{"compound": "V₃W/amorphous ZrO₂ interface", "method": "r2SCAN", "remark": "a learned potential made the glass; this method failed a lab check: effective work function on HfO₂", "WF_eff [eV]": 3.93}
{"compound": "WTe₂(001) [Pmn2₁]/TiC(100) [Fm3̄m] junction", "method": "r2SCAN+rVV10", "ideal work of separation [J m⁻²]": 0.541, "shortest interatomic distance across the interface [angstrom]": 2.97, "interfacial contact potential [eV]": -0.140}
{"compound": "BeTe(001)–Rh interface", "method": "r2SCAN with HSE06 band edges", "remark": "this method failed a lab check: a barrier's change between two contacts on one III–V crystal; this method failed a lab check: a barrier's change between two nitrides or other such compounds on Si or Ge", "electron barrier height [eV]": 2.04, "hole barrier height [eV]": 0.365}
{"compound": "RbTbS₂(0001) [R3̄m]/Cs₂S₃(110) [Cmc2₁] junction", "method": "r2SCAN+rVV10", "ideal work of separation [J m⁻²]": 0.423, "shortest interatomic distance across the interface [angstrom]": 3.09, "interface dipole Δ [eV]": -1.55}
{"compound": "Ca₆Sn₂O", "space_group": "Fm3̄m", "method": "HSE06 with spin-orbit coupling where it matters, at 300 K", "density of states effective mass for electrons mde with the HSE06 hybrid functional [m_0]": 0.39}
{"compound": "Ti₅Si₄(001) [P4₁2₁2]/ThTe(111) [Pm3̄m] junction", "method": "r2SCAN+rVV10", "ideal work of separation [J m⁻²]": 3.05, "shortest interatomic distance across the interface [angstrom]": 2.70, "interfacial contact potential [eV]": 1.24}
{"compound": "KI(100) [Fm3̄m]/KHgF₃(100) [Pm3̄m] junction", "method": "r2SCAN+rVV10", "ideal work of separation [J m⁻²]": 0.872, "shortest interatomic distance across the interface [angstrom]": 2.46, "interface dipole Δ [eV]": 0.332}
{"compound": "I4/mmm In(101) on Pnma Cr3C2(100), fit 4", "method": "r2SCAN+rVV10", "ideal work of separation [J m⁻²]": 2.53, "shortest interatomic distance across the interface [angstrom]": 2.59, "interfacial contact potential [eV]": -0.109}